When SrHOCl (P6$_3$mc) is calculated with PBEsol+D3, the effective mass of electrons is 0.40 m₀. We ran PBEsol+D3(BJ) on Cs2ZnSi (Cmcm) (-3% biaxial strain in the (001) plane) and found that its effective mass of electrons is 0.46 m₀. When Na$_2$PtO$_3$ (C2/m) is calculated with r2SCAN, the effective mass of electrons is 1.24 m₀. We ran r2SCAN+D3(BJ) on C$_3$H$_5$NO$_2$ (P-1) (remark: doubtful) and found that its effective mass of electrons is 2.42 m₀. We ran MS1 on C2H6Mg (P21/c) and found that its effective mass of electrons is 0.45 m₀. We ran HSE06 on Ba$_2$BiTaO$_6$ (C2/m) (+3% biaxial strain in the (010) plane) and found that its effective mass of electrons is 0.51 m₀. When SrS (Pm-3m) (at 4.5 GPa) is calculated with HSE06, the effective mass of electrons is 0.34 m₀. We ran rVV10 on C$_{14}$H$_{12}$N$_2$O$_4$ (P-1) (remark: doubtful) and found that its effective mass of electrons is 3.40 m₀. We ran LDA on C$_7$H$_{11}$NO$_4$ (P2$_1$) (at 4 GPa) (remark: doubtful) and found that its effective mass of electrons is 3.88 m₀. We ran r2SCAN on SiSn (I-4) (+1.6% biaxial strain in the (001) plane, other dimensions held) and found that its effective mass of electrons is 0.13 m₀. When RuSb$_4$ (C222$_1$) is calculated with HSE12s+SOC, the effective mass of electrons is 0.44 m₀. When GeCl$_3$ (R-3) is calculated with LDA, the effective mass of electrons is 1.17 m₀. When Lu$_2$AlNbO$_7$ (Cm) is calculated with PBEsol (remark: doubtful), the effective mass of electrons is 2.69 m₀. When Mg3Se2S (Pm) is calculated with mBJ, the effective mass of electrons is 0.29 m₀. We ran r2SCAN on Zr$_3$TiO$_8$ (P-43m) (+1.2% biaxial strain in the (001) plane) (remark: doubtful: two programs disagree under PBEsol) and found that its effective mass of electrons is 2.16 m₀. When SrHfGe$_2$O$_6$ (F-43m) is calculated with TASK (remark: doubtful), the effective mass of electrons is 0.40 m₀.